amorphous InGaZnO4 cooled from the melt at 3 K/ps, O atom (bonded to 1 Ga and 2 Zn at 1.80 to 1.95 Å), defect-free, quenched sample 1 by r²SCAN (remark: such values missed their lab check; a learned potential made the glass) -> ¹⁷O quadrupolar coupling constant C_Q 2.78 MHz, electric-field-gradient (EFG) asymmetry η 0.08